Formula  Space group  System  Theory  Remark  Result
Hf1 O6 Sn1 Zn2  R3, rhombohedral  -  PBE  -  hole effective mass m$_h$* harmonically averaged over directions 4.172 m_0
Al4 S1 Se2 Te1  P3m1, trigonal  -  LDA  -  hole effective mass m$_h$* harmonically averaged over directions 0.303 m_0
Br4 Cd3 Cl2  P$\bar{1}$, triclinic  (100) in-plane biaxial strain of -2.4%  LDA  doubtful  hole effective mass m$_h$* harmonically averaged over directions 1.110 m_0
anti-CdCl2-type dicesium oxide  -  -  r2SCAN  -  hole effective mass m$_h$* harmonically averaged over directions 2.436 m_0
Al2 As2 Ga2 P1 Sb1  Aem2, orthorhombic  -  mBJ  -  hole effective mass m$_h$* harmonically averaged over directions 0.255 m_0
Cd7 S3 Se2 Te2  Imm2, orthorhombic  (010) in-plane biaxial strain of -1%  PBE  -  hole effective mass m$_h$* harmonically averaged over directions 0.157 m_0; E$_{strained}$ − E$_{unstrained}$ 1.601 meV per atom; average in-plane stress (σ$_{xx}$ + σ$_{yy}$)/2 (tensile > 0) -0.718 GPa
Cs1 Li1 N2 Sn1  P$\bar{4}$m2, tetragonal  (001) in-plane biaxial strain of +1%, no out-of-plane cell relaxation  PBEsol+D3(BJ)  -  hole effective mass m$_h$* harmonically averaged over directions 1.409 m_0; E$_{strained}$ − E$_{unstrained}$ 1.928 meV per atom; average in-plane stress (σ$_{xx}$ + σ$_{yy}$)/2 (tensile > 0) 1.581 GPa
Ba1 Hf2 O6 Sr1  P4/mmm, tetragonal  at a pressure of 9 GPa  PBE  doubtful  hole effective mass m$_h$* harmonically averaged over directions 1.228 m_0
Al1 B1 N2  Pmm2, orthorhombic  at a pressure of 3 GPa  r2SCAN+rVV10  doubtful  hole effective mass m$_h$* harmonically averaged over directions 1.256 m_0
t-lanthanum orthoniobate  -  -  PBE  doubtful  hole effective mass m$_h$* harmonically averaged over directions 2.228 m_0
Al1 Ga5 N6  R3, rhombohedral  -  PBEsol  -  hole effective mass m$_h$* harmonically averaged over directions 0.469 m_0
chalcopyrite magnesium silicon diphosphide  -  -  mBJ  -  hole effective mass m$_h$* harmonically averaged over directions 0.432 m_0
Al8 S3 Se5  P3m1, trigonal  -  PBE+D3(BJ)  -  hole effective mass m$_h$* harmonically averaged over directions 0.488 m_0
Li2 Nb1 S6 Ta1  R3, rhombohedral  -  PBE  -  hole effective mass m$_h$* harmonically averaged over directions 0.704 m_0
Hf1 S4 Zr1  -  nanosheet, +3% in-plane biaxial strain  PBE  -  hole effective mass m$_h$* harmonically averaged over directions 0.278 m_0; E$_{strained}$ − E$_{unstrained}$ 19.39 meV per atom; mean normal membrane stress (tension positive) 2.513 N/m
HfSSe  -  sheet, +1.6% uniaxial strain along a shortest lattice vector  PBEsol  -  hole effective mass m$_h$* harmonically averaged over directions 0.192 m_0; E$_{strained}$ − E$_{unstrained}$ 2.160 meV per atom; in-plane uniaxial stress (+ tensile, − compressive) 1.158 N/m
Mg2 O3 Zn1  P$\bar{3}$m1, trigonal  uniaxial strain ∥ [0001]: +3%  PBE  -  hole effective mass m$_h$* harmonically averaged over directions 1.062 m_0; E$_{strained}$ − E$_{unstrained}$ 7.518 meV per atom; uniaxial tensile stress (negative in compression) 8.500 GPa
MoSeTe  P-6m2  -  PBE+D3(BJ)  -  hole effective mass m$_h$* harmonically averaged over directions 0.792 m_0
InY3Al2N6  P3m1  -  PBEsol  -  hole effective mass m$_h$* harmonically averaged over directions 0.486 m_0
Ba2 O6 Pb1 Zr1  P4/mmm, tetragonal  -  PBEsol  doubtful  hole effective mass m$_h$* harmonically averaged over directions 1.019 m_0
calcium difluoride  Fm$\bar{3}$m, cubic  (111) in-plane biaxial strain of +1%, no out-of-plane cell relaxation  LDA  -  hole effective mass m$_h$* harmonically averaged over directions 1.832 m_0; E$_{strained}$ − E$_{unstrained}$ 1.735 meV per atom; average in-plane stress (σ$_{xx}$ + σ$_{yy}$)/2 (tensile > 0) 2.166 GPa
H2 O4 Se1  P2$_1$2$_1$2$_1$, orthorhombic  uniaxial strain ∥ [010]: +1%, transverse dimensions constant  r2SCAN+rVV10  doubtful  hole effective mass m$_h$* harmonically averaged over directions 4.414 m_0
gamma-trisilicon tetranitride  Fd$\bar{3}$m, cubic  (110) in-plane biaxial strain of +0.8%  GFN1-xTB (tight binding)  -  hole effective mass m$_h$* harmonically averaged over directions 0.892 m_0; E$_{strained}$ − E$_{unstrained}$ 2.019 meV per atom; average in-plane stress (σ$_{xx}$ + σ$_{yy}$)/2 (tensile > 0) 4.424 GPa
La1 Lu2 O6 Y1  Pm, monoclinic  uniaxial strain ∥ [100]: -2%  revPBE  doubtful  hole effective mass m$_h$* harmonically averaged over directions 1.152 m_0
Ge1 S2 Sn1  Pmn2$_1$, orthorhombic  -  vdW-DF  -  hole effective mass m$_h$* harmonically averaged over directions 0.449 m_0; G$_{Hill}$ 13.21 GPa; Young's modulus (Voigt–Reuss–Hill average) 32.57 GPa; ν$_{VRH}$ 0.233
HfSn2S5Se  P3m1  -  r2SCAN+D3(BJ)  -  hole effective mass m$_h$* harmonically averaged over directions 0.557 m_0
Si2N2O  Cmc21  +1.2% uniaxial strain along [100]  PBE  -  hole effective mass m$_h$* harmonically averaged over directions 2.117 m_0
Cs3 Nb1 O8  I$\bar{4}$2m, tetragonal  -  vdW-DF-cx  doubtful  hole effective mass m$_h$* harmonically averaged over directions 4.629 m_0
Ge2 Hf1 O6 Zr1  P4/mmm, tetragonal  -  PBEsol  doubtful  hole effective mass m$_h$* harmonically averaged over directions 1.605 m_0
Mo3 S8 W1  Pmm2, orthorhombic  (001) in-plane biaxial strain of +0.8%  PBE+D3(BJ)  -  hole effective mass m$_h$* harmonically averaged over directions 0.715 m_0; E$_{strained}$ − E$_{unstrained}$ 0.851 meV per atom; average in-plane stress (σ$_{xx}$ + σ$_{yy}$)/2 (tensile > 0) 1.165 GPa
In1 O3 Sc1  Cm, monoclinic  in the unit cell of InGaO$_3$  LDA  -  hole effective mass m$_h$* harmonically averaged over directions 1.424 m_0
Ga4 S1 Se3  -  nanosheet, +1% in-plane biaxial strain  SCAN  doubtful  hole effective mass m$_h$* harmonically averaged over directions 2.686 m_0